Simulation summary

Q: What does LDA give for a two-dimensional crystal of YInSe3 (R3m) (1 monolayer) (remark: doubtful)?
A: The ionization energy is 4.88 eV.